Crystal, Space group, Method, Remark, Result
SrCaRh3Zn, R3m, PBEsol+DMFT, -, calculated E_gap 0.0 eV
GaVO4 (gallium orthovanadate), I-4, r²SCAN, without LO-TO splitting, highest-frequency Γ mode without LO–TO splitting 990 cm⁻¹